DFT results

Calculations on a substitutional Au impurity at the Hf site in 1T-HfS2 in #164 (1 in every 9 substituted) with LDA yield a net spin moment of the cell of 0.965 μB and a largest spin moment on one atom of 0.185 μB.

With mBEEF, we obtain for ordered Mg0.5Zn0.5Se in #26 a computed widest gap near the Fermi level of 2.771 eV and a computed gap between filled and empty levels of 2.771 eV.

With PBEsol+DMFT, we obtain for paramontroseite VO2 in #62 a largest lasting moment of a d shell in the paramagnet of 0.703 μB and a largest instantaneous moment of a d shell of 1.585 μB.

Calculations on a substitutional Pt dopant in face-centered cubic Ir (1 in every 27 substituted) with PBEsol yield a density of states within about 0.4 eV of the Fermi level of 0.946 states/eV per atom.

With PBEsol, we obtain for Nb4TaGe3 in #140 an elastic constant C33 of 334.1 GPa, an elastic constant C44 of 83.91 GPa, a Poisson's ratio (Hill average) of 0.271, a longitudinal speed of sound in a polycrystal of 5.884 km/s, a transverse speed of sound in a polycrystal of 3.296 km/s and an elastic Debye temperature of 430.4 K.

With r²SCAN, we obtain for a free-standing 2D crystal of ZnPS3 an ionization energy of 6.7 eV.

Calculations on the (001) face of Mo8WTa3 in #71 (thickness t = 4.8 Å) with r²SCAN yield a surface energy of 3.8 J/m2.

Calculations on a neutral vacancy on the C sublattice (site 2 of 4) in WSi5C6 in #25 (48 atoms/cell) with r2SCAN+SOC yield a density of states within about 0.4 eV of the Fermi level of 0.209 states/eV per atom.